Simulation summary

an extra Mo atom in amorphous Sc2O3 (charge +4, mean over cells) was studied in PBEsol on r2SCAN geometries (remark: not checked against measurements; a learned potential made the glass; a lower path may be missing), where its effective migration barrier over 10 Å, measured from the lowest site equals 4.99 eV. an extra Ir atom in amorphous SiO2 of ordinary density, built by bond switching (charge 0, mean over cells) was studied in DD-PBE0 on r2SCAN geometries (remark: not checked against measurements; the glass is a bond-switching model), where its effective migration barrier over 10 Å, measured from the lowest site equals 2.13 eV. an additional germanium atom in the amorphous ZrO2 matrix (defect charge +4, ensemble average over cells) was studied in PBEsol on r2SCAN geometries (remark: not checked against measurements; a learned potential made the glass; a lower path may be missing; a saddle is unconfirmed), where its effective migration barrier over 10 Å, measured from the lowest site equals 3.79 eV. interstitially incorporated Rh in H-containing amorphous SiBCN (8% H) (defect charge +1, ensemble average over cells) was studied in PBEsol on r2SCAN geometries (remark: not checked against measurements; the glass is a bond-switching model; the guest binds to a flaw of the glass in some cells; charge or spin leaves the guest in some cells; an electronic state is unsure; a saddle is unconfirmed), where its effective migration barrier over 10 Å, measured from the lowest site equals 3.29 eV. an extra W atom in borosilicate glass with four B to 15 Si (charge 0, mean over cells) was studied in HSE06 on r2SCAN geometries (remark: not checked against measurements; the glass is a bond-switching model; a saddle is unconfirmed), where its effective migration barrier over 10 Å, measured from the lowest site equals 3.71 eV. one Au interstitial in organosilicate glass (SiCOH) with one CH3 per Si (defect charge 0, ensemble average over cells) was studied in DD-PBE0 on r2SCAN geometries (remark: not checked against measurements; the glass is a bond-switching model; a saddle is unconfirmed; a lower path may be missing), where its effective migration barrier over 10 Å, measured from the lowest site equals 1.11 eV. Within r2SCAN+rVV10 on r2SCAN geometries, an additional iridium atom in the amorphous La2Si2O7 matrix (defect charge 0, ensemble average over cells) (remark: not checked against measurements; a learned potential made the glass) is found to have an effective migration barrier over 10 Å, measured from the lowest site of 2.45 eV. Within PBEsol on r2SCAN geometries, iron interstitial in hydrogenated SiCN glass, 39 at.% hydrogen (defect charge 0, ensemble average over cells) (remark: not checked against measurements; the glass is a bond-switching model; charge or spin leaves the guest in some cells; an electronic state is unsure) is found to have an effective migration barrier over 10 Å, measured from the lowest site of 2.32 eV.